Relaxed structures from a DFT study of Be on Al's site next to Be on Al's site in AlAs (F-43m)

They can include metastable forms and reference structures, such as a clean host or a free molecule. Learned potentials proposed many of the starting structures, and made any amorphous part.

A periodic cell (126 Al, 128 As and 2 Be atoms), relaxed in r2SCAN:
256
Lattice="-11.3575 11.3575 11.3575 11.3575 -11.3575 11.3575 11.3575 11.3575 -11.3575" pbc="T T T"
Al 11.352 8.568 -8.569
As 7.098 7.102 -7.097
As 12.769 7.119 -7.118
As 9.935 9.945 -7.104
As 7.115 12.776 -7.112
Al 5.677 5.682 -5.677
Al 11.355 5.692 -5.688
Al 8.52 8.526 -5.684
Al 5.691 11.363 -5.689
As 7.097 4.262 -4.255
As 12.782 4.264 -4.26
As 4.256 7.098 -4.255
As 9.939 7.102 -4.258
As 7.1 9.94 -4.258
As 4.266 12.78 -4.263
Al 5.67 2.842 -2.836
Al 11.357 2.844 -2.837
Al 8.517 5.682 -2.837
Al 14.209 5.672 -2.836
Al 5.679 8.519 -2.839
Al 11.362 8.518 -2.838
Al 2.846 11.361 -2.841
Al 8.521 11.361 -2.841
Al 5.679 14.203 -2.843
As 7.098 1.424 -1.416
As 12.78 1.424 -1.418
As 15.64 4.243 -1.416
As 4.248 4.253 -1.413
As 9.939 4.263 -1.417
As 1.422 7.102 -1.416
As 7.096 7.099 -1.417
As 12.786 7.095 -1.417
As 4.262 9.941 -1.418
As 9.94 9.939 -1.417
As 1.424 12.779 -1.417
As 7.099 12.782 -1.418
As 4.254 15.625 -1.42
As 1.341 1.339 -1.331
Al 5.668 0.005 0
Al 11.359 0.003 0.003
Al 2.797 2.818 -0.027
Al 8.516 2.845 0.005
Al 14.204 2.839 0.006
Al 19.898 2.785 -0.01
Al 0.002 5.679 0.003
Al 5.672 5.676 0.001
Al 11.359 5.68 0.004
Al 2.843 8.521 0.003
Al 8.518 8.518 0.002
Al 0.005 11.362 0.006
Al 5.684 11.358 0.001
Al 2.842 14.201 0.002
As -1.332 1.339 1.342
As 1.314 21.378 1.314
As 7.098 -1.416 1.421
As 12.78 -1.418 1.422
As 18.462 -1.416 1.421
As 4.249 1.427 1.413
As 9.939 1.425 1.423
As 15.634 1.417 1.41
As 1.421 4.258 1.421
As 7.099 4.267 1.426
As 12.781 4.261 1.422
As -1.417 7.102 1.423
As 4.262 7.103 1.425
As 9.94 7.102 1.423
As 1.43 9.942 1.431
As 7.102 9.94 1.424
As -1.418 12.779 1.425
As 4.268 12.779 1.429
As 1.419 15.621 1.42
Al 5.668 -2.83 2.835
Al 11.361 -2.839 2.845
Al 17.041 -2.83 2.834
Al 2.78 0.008 2.781
Al 8.518 0.005 2.841
Al 14.208 0.004 2.833
Al 19.909 0.027 2.794
Al -0.028 2.818 2.798
Al 5.671 2.845 2.835
Al 11.36 2.845 2.844
Al 17.046 2.84 2.835
Al 2.837 5.681 2.838
Al 14.199 5.681 2.843
Al 0.002 8.521 2.844
Al 5.685 8.52 2.849
Al 11.356 8.523 2.847
Al -2.842 11.361 2.847
Al 8.527 11.355 2.847
Al 0.002 14.201 2.843
Al 2.835 17.049 2.836
Al 8.518 5.69 2.85
Al 2.856 11.359 2.857
Al 5.69 14.194 2.852
As 4.231 -1.407 4.232
As 1.412 1.427 4.249
As -1.414 4.253 4.249
As 7.098 -4.258 4.264
As 12.778 -4.262 4.268
As 9.94 -1.416 4.261
As 15.62 -1.417 4.26
As 7.096 1.425 4.256
As 12.784 1.422 4.255
As 4.26 4.266 4.261
As 9.94 4.266 4.264
As 15.622 4.26 4.257
As -4.256 7.098 4.257
As 1.424 7.103 4.263
As 7.108 7.115 4.278
As 12.78 7.101 4.262
As -1.419 9.941 4.263
As 4.286 9.943 4.287
As 9.942 9.939 4.27
As -4.264 12.78 4.266
As 1.428 12.779 4.268
As 7.117 12.769 4.285
As -1.42 15.625 4.255
As 4.266 15.617 4.267
Al 5.688 -5.682 5.689
Al 11.363 -5.687 5.693
Al 2.835 -2.83 5.669
Al 8.52 -2.833 5.682
Al 14.201 -2.836 5.68
Al -0.001 0.005 5.669
Al 5.663 0.01 5.664
Al 11.363 0.005 5.678
Al -2.837 2.842 5.671
Al 2.834 2.845 5.672
Al 8.518 2.847 5.68
Al 14.201 2.843 5.677
Al -5.678 5.682 5.678
Al 0 5.676 5.673
Al 5.681 5.69 5.682
Al 11.355 5.693 5.688
Al -2.84 8.519 5.68
Al 2.848 8.52 5.686
Al 8.506 8.557 5.718
Al 5.733 11.336 5.734
Al -5.69 11.363 5.692
Al 0 11.358 5.685
Al 11.327 11.375 5.717
Al -2.844 14.203 5.68
Al 2.851 14.194 5.691
Al 8.553 14.158 5.729
As 7.117 -7.116 7.118
As 12.765 -7.121 7.121
As 4.263 -4.258 7.099
As 9.941 -4.257 7.104
As 1.421 -1.416 7.099
As 7.09 -1.414 7.091
As 12.78 -1.415 7.099
As -1.417 1.424 7.098
As 4.255 1.425 7.097
As 9.939 1.422 7.098
As -4.256 4.262 7.098
As 1.425 4.267 7.099
As 7.1 4.265 7.101
As 12.778 4.261 7.098
As -7.098 7.102 7.099
As -1.418 7.099 7.097
As 4.277 7.115 7.109
As 9.943 7.115 7.111
As -4.259 9.94 7.101
As 1.423 9.94 7.103
As -7.112 12.776 7.115
As -1.419 12.782 7.1
As 4.284 12.769 7.118
As 7.214 10.008 7.215
As 9.884 12.677 7.215
Al 8.531 -5.681 8.532
Al 14.191 -5.685 8.52
Al 5.681 -2.834 8.521
Al 11.362 -2.834 8.521
Al 2.84 0.005 8.519
Al 8.516 0.007 8.517
Al 0.004 2.845 8.517
Al 5.679 2.847 8.518
Al 11.359 2.844 8.52
Al -2.838 5.682 8.518
Al 2.849 5.69 8.519
Al 8.519 5.695 8.52
Al 14.185 5.695 8.514
Al -5.685 8.526 8.521
Al 0.001 8.518 8.519
Al 5.717 8.557 8.507
Al 11.301 8.597 8.547
Al -2.842 11.361 8.522
Al 2.846 11.355 8.527
Be 8.498 11.41 8.499
Al 5.728 14.158 8.554
As 9.948 -7.109 9.949
As 7.103 -4.257 9.942
As 4.26 -1.416 9.941
As 9.939 -1.414 9.94
As 1.422 1.425 9.94
As 7.097 1.422 9.94
As -1.418 4.263 9.939
As 4.263 4.266 9.941
As 9.937 4.261 9.938
As -4.259 7.102 9.94
As 1.422 7.102 9.94
As 7.11 7.115 9.944
As 12.76 7.119 9.93
As -7.105 9.945 9.936
As -1.418 9.939 9.941
As 4.269 9.939 9.943
As 7.214 12.677 9.885
As 9.977 10.081 9.978
Be 11.29 -11.289 11.291
Al 8.546 8.597 11.302
Al 5.716 11.375 11.328
Al 5.692 -5.687 11.364
Al 2.844 -2.839 11.362
Al 8.521 -2.834 11.363
Al 0.002 0.003 11.36
Al 5.677 0.005 11.364
Al -2.838 2.844 11.358
Al 2.843 2.845 11.36
Al 8.519 2.844 11.36
Al -5.689 5.692 11.356
Al 0.004 5.68 11.36
Al 5.687 5.693 11.356
Al 11.35 5.697 11.351
Al -2.839 8.518 11.363
Al 2.846 8.523 11.357
Al -8.57 8.568 11.353
As 7.121 -7.121 12.766
As 4.267 -4.262 12.779
As 1.421 -1.418 12.781
As 7.099 -1.415 12.781
As -1.419 1.424 12.781
As 4.255 1.422 12.784
As -4.261 4.264 12.783
As 1.421 4.261 12.782
As 7.097 4.261 12.779
As -7.118 7.119 12.77
As -1.417 7.095 12.787
As 4.261 7.101 12.781
As 9.929 7.119 12.761
Al 8.52 -5.685 14.192
Al 5.679 -2.836 14.201
Al 2.832 0.004 14.209
Al 0.005 2.838 14.205
Al 5.676 2.843 14.202
Al -2.837 5.672 14.21
Al 2.842 5.681 14.2
Al 8.513 5.695 14.186
As 4.259 -1.417 15.621
As 1.409 1.417 15.635
As -1.417 4.243 15.641
As 4.256 4.26 15.623
Al 2.833 -2.83 17.042
Al 2.834 2.84 17.046
As 1.42 -1.416 18.463
Al 2.793 0.027 19.91
Al -0.011 2.785 19.899

A periodic cell (126 Al, 128 As and 2 Be atoms, charge -2), relaxed in r2SCAN:
256
Lattice="-11.3575 11.3575 11.3575 11.3575 -11.3575 11.3575 11.3575 11.3575 -11.3575" pbc="T T T"
As 12.778 7.1 -7.098
As 9.936 9.938 -7.098
Al 5.679 5.679 -5.675
Al 11.359 5.678 -5.675
Al 8.515 8.519 -5.674
Al 8.51 14.196 -5.678
As 7.099 4.259 -4.255
As 12.777 4.257 -4.254
As 18.451 4.258 -4.254
As 4.258 7.101 -4.259
As 9.936 7.097 -4.255
As 7.091 9.943 -4.26
As 12.777 9.933 -4.253
As 9.936 12.776 -4.258
As 7.091 15.618 -4.261
Al 5.658 14.194 -2.851
Al 5.688 2.833 -2.828
Al 11.356 2.84 -2.82
Al 17.024 2.842 -2.825
Al 2.845 5.678 -2.835
Al 8.526 5.67 -2.824
Al 14.195 5.679 -2.826
Al 5.681 8.516 -2.834
Al 11.362 8.506 -2.824
Al 8.517 11.353 -2.835
As 7.115 1.427 -1.401
As 12.775 1.424 -1.403
As 18.453 1.416 -1.419
As 4.267 4.26 -1.413
As 9.94 4.258 -1.403
As 15.599 4.252 -1.401
As 7.101 7.097 -1.415
As 12.77 7.082 -1.4
As 4.256 9.941 -1.423
As 9.936 9.933 -1.415
As 7.091 12.779 -1.425
As 4.242 15.623 -1.438
Al 17.022 0.01 0.01
Al 2.844 2.835 0
Al 19.868 2.84 0.003
Al 0.001 5.681 -0.002
Al 5.701 5.667 0.02
Al 17.015 5.682 0.012
Al 2.845 8.517 0.001
Al 8.533 8.499 0.019
Al 14.195 8.508 0.011
Al 11.362 11.343 0.012
Al 5.681 11.352 0.002
Al 2.837 14.196 -0.013
Al 8.515 14.193 -0.001
Al 5.667 17.033 -0.014
Al 2.831 19.867 -0.014
Al 11.327 0.056 0.056
Al 8.562 2.816 0.055
Al 14.145 2.873 0.056
Al 11.381 5.636 0.059
As 7.115 -1.402 1.428
As 12.775 -1.404 1.424
As 18.453 -1.419 1.417
As 4.266 1.422 1.422
As 15.602 1.423 1.424
As 21.295 1.414 1.415
As 1.421 4.259 1.419
As 7.127 4.265 1.439
As 18.448 4.258 1.423
As -1.422 7.099 1.419
As 4.265 7.097 1.421
As 9.941 7.085 1.434
As 15.585 7.076 1.442
As 1.419 9.942 1.415
As 7.101 9.933 1.421
As 12.77 9.918 1.436
As 4.258 12.778 1.417
As 9.936 12.773 1.421
As 1.419 15.618 1.415
As 7.093 15.618 1.415
As 10.028 1.522 1.522
As 12.688 4.176 1.518
Al 5.688 -2.828 2.833
Al 11.356 -2.821 2.841
Al 17.024 -2.826 2.843
Al 2.844 0 2.835
Al 19.868 0.002 2.841
Al 8.562 0.054 2.816
Al -0.001 2.837 2.837
Al 5.704 2.84 2.841
Al 17.01 2.846 2.847
Al 2.847 5.676 2.842
Al 0.001 8.521 2.837
Al 8.526 11.342 2.849
Al 2.845 11.354 2.84
Al 0.001 14.198 2.836
Al 5.679 14.194 2.839
Al 2.84 17.037 2.834
Al -0.002 19.874 2.836
Al 14.145 0.055 2.873
Be 11.333 2.883 2.884
Al 8.611 5.608 2.91
Al 14.108 5.659 2.859
Al 5.701 8.499 2.852
Al 11.381 8.459 2.883
As 12.688 1.518 4.176
As 7.1 -4.255 4.259
As 12.777 -4.254 4.258
As 18.451 -4.254 4.258
As 4.267 -1.413 4.26
As 9.94 -1.403 4.258
As 15.599 -1.401 4.252
As 1.421 1.418 4.26
As 7.127 1.438 4.265
As 18.448 1.422 4.258
As -1.421 4.259 4.26
As 4.268 4.259 4.259
As 10.118 4.259 4.259
As 15.592 4.259 4.259
As 12.688 7 4.343
As 1.421 7.099 4.259
As 7.127 7.08 4.253
As -1.421 9.938 4.26
As 4.266 9.931 4.258
As 9.94 9.921 4.261
As 1.421 12.776 4.259
As 7.099 12.773 4.26
As -1.422 15.617 4.259
As 4.259 15.617 4.259
Al 11.381 0.059 5.636
Al 8.611 2.91 5.608
Be 11.333 5.635 5.635
Al 14.145 8.463 5.645
Al 5.68 -5.676 5.679
Al 11.359 -5.675 5.678
Al 2.845 -2.836 5.678
Al 8.527 -2.824 5.67
Al 14.195 -2.826 5.68
Al 0.001 -0.003 5.682
Al 5.701 0.019 5.667
Al 17.015 0.011 5.682
Al 2.847 2.842 5.677
Al 14.108 2.859 5.659
Al -0.001 5.681 5.682
Al 5.704 5.678 5.678
Al 17.01 5.671 5.672
Al -2.847 8.516 5.678
Al 2.844 8.518 5.684
Al 8.562 8.464 5.702
Al 5.688 11.346 5.686
Al 11.356 11.338 5.678
Al -0.002 11.359 5.683
Al -2.841 14.193 5.682
Al 2.84 14.196 5.684
Al 8.516 14.194 5.683
As 12.688 4.343 7
As 10.028 6.996 6.996
As 12.778 -7.099 7.1
As 4.258 -4.26 7.102
As 9.936 -4.255 7.098
As 7.102 -1.415 7.098
As 12.77 -1.4 7.082
As 4.265 1.421 7.097
As 9.941 1.433 7.085
As 15.585 1.442 7.077
As 1.421 4.259 7.1
As 7.127 4.253 7.08
As -1.42 7.104 7.104
As 4.266 7.096 7.097
As 15.602 7.095 7.095
As -4.262 9.937 7.102
As 1.421 9.94 7.102
As 7.114 9.92 7.091
As 12.775 9.922 7.095
As -7.096 12.774 7.104
As -1.42 12.778 7.104
As 4.261 12.772 7.102
As 9.937 12.772 7.098
Al 8.515 -5.675 8.52
Al 5.682 -2.834 8.517
Al 11.362 -2.825 8.507
Al 2.846 0 8.518
Al 8.533 0.018 8.5
Al 14.195 0.01 8.508
Al 0.001 2.837 8.521
Al 5.701 2.851 8.499
Al 11.381 2.882 8.459
Al 14.145 5.645 8.463
Al -2.847 5.678 8.516
Al 2.844 5.683 8.518
Al 8.562 5.702 8.464
Al -5.693 8.508 8.508
Al -0.005 8.531 8.532
Al 5.686 8.519 8.52
Al 11.327 8.462 8.462
Al 8.515 11.347 8.519
Al -2.842 11.357 8.529
Al 2.831 11.366 8.533
As 9.936 -7.099 9.938
As 7.091 -4.261 9.944
As 12.777 -4.254 9.934
As 4.257 -1.424 9.942
As 9.936 -1.415 9.933
As 1.42 1.414 9.942
As 7.101 1.421 9.933
As 12.77 1.436 9.918
As -1.421 4.259 9.938
As 4.267 4.258 9.931
As 9.94 4.26 9.921
As -4.261 7.102 9.937
As 1.421 7.102 9.94
As 7.115 7.091 9.92
As 12.775 7.095 9.922
As -7.098 9.937 9.938
As 4.26 9.938 9.939
As 9.944 9.918 9.918
As -9.937 12.773 9.936
As -1.413 9.958 9.958
Al 11.362 0.012 11.343
Al 8.526 2.848 11.342
Al 5.688 5.685 11.346
Al 11.356 5.678 11.339
Al 8.515 8.518 11.347
Al 11.352 11.344 11.344
Al 8.517 -2.836 11.354
Al 5.682 0.002 11.353
Al 2.845 2.84 11.354
Al -0.002 5.683 11.359
Al -2.842 8.528 11.357
Al 2.831 8.533 11.367
Al -5.672 11.356 11.356
As 7.091 -1.426 12.779
As 4.258 1.416 12.778
As 9.936 1.421 12.774
As 1.421 4.259 12.776
As 7.1 4.259 12.773
As -7.096 7.104 12.775
As -1.42 7.103 12.778
As 4.261 7.101 12.772
As 9.938 7.098 12.772
As -9.937 9.936 12.774
Al 8.51 -5.679 14.197
Al 5.658 -2.851 14.194
Al 2.837 -0.014 14.196
Al 8.515 -0.002 14.193
Al 0.001 2.835 14.198
Al 5.679 2.839 14.194
Al -2.841 5.681 14.193
Al 2.84 5.684 14.196
Al 8.516 5.683 14.194
As 7.091 -4.262 15.618
As 4.242 -1.438 15.624
As 1.419 1.414 15.619
As 7.093 1.414 15.618
As -1.422 4.259 15.617
As 4.259 4.259 15.617
Al 5.666 -0.014 17.034
Al 2.84 2.834 17.038
Al 2.831 -0.015 19.867
Al -0.002 2.835 19.875

The perfect supercell (128 Al and 128 As atoms), relaxed in HSEsol:
256
Lattice="-11.2974 11.2974 11.2974 11.2974 -11.2974 11.2974 11.2974 11.2974 -11.2974" pbc="T T T"
Al 11.297 8.473 -8.473
Al 8.472 11.297 -8.473
As 7.06 7.061 -7.061
As 12.709 7.061 -7.061
As 9.885 9.885 -7.061
As 7.06 12.71 -7.061
Al 5.648 5.649 -5.648
Al 11.297 5.649 -5.648
Al 8.473 8.473 -5.648
Al 5.648 11.297 -5.648
As 7.06 4.237 -4.236
As 12.709 4.237 -4.236
As 4.236 7.061 -4.236
As 9.885 7.061 -4.236
As 7.06 9.885 -4.236
As 4.236 12.71 -4.236
Al 5.648 2.824 -2.824
Al 11.297 2.824 -2.824
Al 16.946 2.824 -2.824
Al 2.824 5.649 -2.824
Al 8.472 5.649 -2.824
Al 14.121 5.649 -2.824
Al 5.648 8.473 -2.824
Al 11.297 8.473 -2.824
Al 2.824 11.297 -2.824
Al 8.473 11.297 -2.824
Al 5.648 14.122 -2.824
Al 2.824 16.946 -2.824
As 1.412 1.412 -1.412
As 7.06 1.412 -1.412
As 12.709 1.412 -1.412
As 18.358 1.412 -1.412
As 4.236 4.237 -1.412
As 9.885 4.237 -1.412
As 15.533 4.237 -1.412
As 1.412 7.061 -1.412
As 7.06 7.061 -1.412
As 12.709 7.061 -1.412
As 4.236 9.885 -1.412
As 9.885 9.885 -1.412
As 1.412 12.71 -1.412
As 7.06 12.71 -1.412
As 4.236 15.534 -1.412
As 1.412 18.358 -1.412
Al -0.001 0 0
Al 5.648 0 0
Al 11.297 0 0
Al 16.946 0 0
Al 2.824 2.824 0
Al 8.472 2.824 0
Al 14.121 2.824 0
Al -0.001 5.649 0
Al 5.648 5.649 0
Al 11.297 5.649 0
Al 2.824 8.473 0
Al 8.472 8.473 0
Al -0.001 11.297 0
Al 5.648 11.297 0
Al 2.824 14.122 0
Al -0.001 16.946 0
As 1.412 -1.412 1.412
As 7.06 -1.412 1.412
As 12.709 -1.412 1.412
As 18.358 -1.412 1.412
As -1.413 1.412 1.412
As 4.236 1.412 1.412
As 9.885 1.412 1.412
As 15.533 1.412 1.412
As 1.412 4.237 1.412
As 7.06 4.237 1.412
As 12.709 4.237 1.412
As -1.413 7.061 1.412
As 4.236 7.061 1.412
As 9.885 7.061 1.412
As 1.412 9.885 1.412
As 7.06 9.885 1.412
As -1.413 12.71 1.412
As 4.236 12.71 1.412
As 1.412 15.534 1.412
As -1.413 18.358 1.412
Al 5.648 -2.824 2.825
Al 11.297 -2.824 2.825
Al 16.946 -2.824 2.825
Al 2.824 0 2.825
Al 8.472 0 2.825
Al 14.121 0 2.825
Al -0.001 2.824 2.825
Al 5.648 2.824 2.825
Al 11.297 2.824 2.825
Al 16.946 2.824 2.825
Al -2.825 5.649 2.825
Al 2.824 5.649 2.825
Al 8.473 5.649 2.825
Al 14.121 5.649 2.825
Al -0.001 8.473 2.825
Al 5.648 8.473 2.825
Al 11.297 8.473 2.825
Al -2.825 11.297 2.825
Al 2.824 11.297 2.825
Al 8.472 11.297 2.825
Al -0.001 14.122 2.825
Al 5.648 14.122 2.825
Al -2.825 16.946 2.825
Al 2.824 16.946 2.825
As 7.06 -4.237 4.237
As 12.709 -4.237 4.237
As 4.236 -1.412 4.237
As 9.885 -1.412 4.237
As 15.533 -1.412 4.237
As 1.412 1.412 4.237
As 7.06 1.412 4.237
As 12.709 1.412 4.237
As -1.413 4.237 4.237
As 4.236 4.237 4.237
As 9.885 4.237 4.237
As 15.533 4.237 4.237
As -4.237 7.061 4.237
As 1.412 7.061 4.237
As 7.06 7.061 4.237
As 12.709 7.061 4.237
As -1.413 9.885 4.237
As 4.236 9.885 4.237
As 9.885 9.885 4.237
As -4.237 12.71 4.237
As 1.412 12.71 4.237
As 7.06 12.71 4.237
As -1.413 15.534 4.237
As 4.236 15.534 4.237
Al 5.648 -5.649 5.649
Al 11.297 -5.649 5.649
Al 2.824 -2.824 5.649
Al 8.473 -2.824 5.649
Al 14.121 -2.824 5.649
Al -0.001 0 5.649
Al 5.648 0 5.649
Al 11.297 0 5.649
Al -2.825 2.824 5.649
Al 2.824 2.824 5.649
Al 8.473 2.824 5.649
Al 14.121 2.824 5.649
Al -5.649 5.649 5.649
Al -0.001 5.649 5.649
Al 5.648 5.649 5.649
Al 11.297 5.649 5.649
Al -2.825 8.473 5.649
Al 2.824 8.473 5.649
Al 8.472 8.473 5.649
Al -5.649 11.297 5.649
Al -0.001 11.297 5.649
Al 5.648 11.297 5.649
Al -2.825 14.122 5.649
Al 2.824 14.122 5.649
As 7.06 -7.061 7.061
As 12.709 -7.061 7.061
As 4.236 -4.237 7.061
As 9.885 -4.237 7.061
As 1.412 -1.412 7.061
As 7.06 -1.412 7.061
As 12.709 -1.412 7.061
As -1.413 1.412 7.061
As 4.236 1.412 7.061
As 9.885 1.412 7.061
As -4.237 4.237 7.061
As 1.412 4.237 7.061
As 7.06 4.237 7.061
As 12.709 4.237 7.061
As -7.061 7.061 7.061
As -1.413 7.061 7.061
As 4.236 7.061 7.061
As 9.885 7.061 7.061
As -4.237 9.885 7.061
As 1.412 9.885 7.061
As 7.06 9.885 7.061
As -7.061 12.71 7.061
As -1.413 12.71 7.061
As 4.236 12.71 7.061
Al 11.297 -8.473 8.473
Al 8.473 -5.649 8.473
Al 5.648 -2.824 8.473
Al 11.297 -2.824 8.473
Al 2.824 0 8.473
Al 8.472 0 8.473
Al -0.001 2.824 8.473
Al 5.648 2.824 8.473
Al 11.297 2.824 8.473
Al -2.825 5.649 8.473
Al 2.824 5.649 8.473
Al 8.472 5.649 8.473
Al -5.649 8.473 8.473
Al -0.001 8.473 8.473
Al 5.648 8.473 8.473
Al 11.297 8.473 8.473
Al -8.474 11.297 8.473
Al -2.825 11.297 8.473
Al 2.824 11.297 8.473
Al 8.472 11.297 8.473
As 9.885 -7.061 9.886
As 7.06 -4.237 9.886
As 4.236 -1.412 9.886
As 9.885 -1.412 9.886
As 1.412 1.412 9.886
As 7.06 1.412 9.886
As -1.413 4.237 9.886
As 4.236 4.237 9.886
As 9.885 4.237 9.885
As -4.237 7.061 9.886
As 1.412 7.061 9.886
As 7.06 7.061 9.886
As -7.061 9.885 9.886
As -1.413 9.885 9.885
As 4.236 9.885 9.886
As 9.885 9.885 9.886
Al 8.472 -8.473 11.298
Al 5.648 -5.649 11.298
Al 2.824 -2.824 11.298
Al 8.472 -2.824 11.298
Al -0.001 0 11.298
Al 5.648 0 11.298
Al -2.825 2.824 11.298
Al 2.824 2.824 11.298
Al 8.472 2.824 11.298
Al -5.649 5.649 11.298
Al -0.001 5.649 11.298
Al 5.648 5.649 11.298
Al -8.474 8.473 11.298
Al -2.825 8.473 11.298
Al 2.824 8.473 11.298
Al 8.472 8.473 11.298
As 7.06 -7.061 12.71
As 4.236 -4.237 12.71
As 1.412 -1.412 12.71
As 7.06 -1.412 12.71
As -1.413 1.412 12.71
As 4.236 1.412 12.71
As -4.237 4.237 12.71
As 1.412 4.237 12.71
As 7.06 4.237 12.71
As -7.061 7.061 12.71
As -1.413 7.061 12.71
As 4.236 7.061 12.71
Al 5.648 -2.824 14.122
Al 2.824 0 14.122
Al -0.001 2.824 14.122
Al 5.648 2.824 14.122
Al -2.825 5.649 14.122
Al 2.824 5.649 14.122
As 4.236 -1.412 15.534
As 1.412 1.412 15.534
As -1.413 4.237 15.534
As 4.236 4.237 15.534
Al 2.824 -2.824 16.946
Al -0.001 0 16.946
Al -2.825 2.824 16.946
Al 2.824 2.824 16.946
As 1.412 -1.412 18.359
As -1.413 1.412 18.359
